{"formula": "Bi3 Ca8 O2 P1", "sg": "Amm2, #38", "xc": "PBEsol", "harmonic mean of the directional hole effective masses [m_e]": 0.225}
{"formula": "Cu1 In1 S8 W2", "sg": "C2/c, #15", "xc": "PBEsol", "remark": "doubtful", "harmonic mean of the directional hole effective masses [m_e]": 0.420}
{"formula": "α-Si3N4", "case": "[0001], [11-20] shear strain component = +1.8%", "xc": "GFN1-xTB (tight binding)", "remark": "doubtful", "harmonic mean of the directional hole effective masses [m_e]": 2.480}
{"formula": "Ba2 Cl2 P1 Tl1", "sg": "P-6m2, #187", "case": "+1.5% (0001) biaxial strain", "xc": "PBEsol", "remark": "doubtful", "harmonic mean of the directional hole effective masses [m_e]": 4.467}
{"formula": "C17H13F3O5S", "sg": "P-1, #2", "xc": "TASK", "harmonic mean of the directional hole effective masses [m_e]": 2.584}
{"formula": "Ag2Bi2ZrO4Se2", "sg": "I4/mmm", "case": "+1.5% biaxial strain in the (001) plane", "xc": "BEEF-vdW", "remark": "doubtful", "harmonic mean of the directional hole effective masses [m_e]": 0.967}
{"formula": "Br1 Cl1 H2 O2 Pb1 Sr1", "sg": "P3m1, #156", "xc": "GLLB-SC", "harmonic mean of the directional hole effective masses [m_e]": 2.116}
{"formula": "As1 In3 Te4 Zn1", "sg": "P1, #1", "case": "P1 ordering, 44% unlike pairs", "xc": "PBEsol", "harmonic mean of the directional hole effective masses [m_e]": 0.135, "energy measured from that of the P1 ordering with an unlike-pair fraction of 50% [meV per atom]": 4.146}
{"formula": "Ba2 Cu2 Se1 Te2", "sg": "C2/m, #12", "xc": "PBEsol", "harmonic mean of the directional hole effective masses [m_e]": 0.364}
{"formula": "ordered Mg0.25Zn0.75S0.25Te0.75", "sg": "Amm2, #38", "case": "ε = +2% along [100], all other strain components zero", "xc": "r2SCAN", "harmonic mean of the directional hole effective masses [m_e]": 0.353, "energy difference ΔE with respect to the unstrained lattice [meV per atom]": 2.414, "σ_uniaxial (tensile > 0) [GPa]": 1.449}
{"formula": "ordered Si0.5Ge0.5O2", "sg": "I-4, #82", "case": "[100], [001] shear strain component = +3.6%", "xc": "PBEsol", "remark": "doubtful: two programs disagree under PBEsol", "harmonic mean of the directional hole effective masses [m_e]": 4.232}
{"formula": "F6 Pt1 Zn1", "sg": "R-3, #148", "xc": "PBEsol", "harmonic mean of the directional hole effective masses [m_e]": 3.243, "G_VRH [GPa]": 24.65, "modulus of elasticity (Hill average) [GPa]": 60.38, "ν (Hill average)": 0.225, "isotropic aggregate V_P [km/s]": 3.339, "aggregate shear-wave velocity V_S [km/s]": 1.989}
{"formula": "C14N2H6SeS", "sg": "P1, #1", "xc": "mTASK", "remark": "doubtful", "harmonic mean of the directional hole effective masses [m_e]": 0.430}
{"formula": "K1 La1 O6 Sn2", "sg": "P4/mmm, #123", "case": "+1.2% axial strain in the [100] direction", "xc": "PBEsol", "remark": "doubtful", "harmonic mean of the directional hole effective masses [m_e]": 1.963}
{"formula": "Ge7Si5", "sg": "Pm", "xc": "PBEsol", "harmonic mean of the directional hole effective masses [m_e]": 0.131}
{"formula": "Cs2NaYbCl6", "sg": "Fm-3m", "case": "-2.4% biaxial strain in the (001) plane", "xc": "HSE06", "remark": "doubtful", "harmonic mean of the directional hole effective masses [m_e]": 1.655}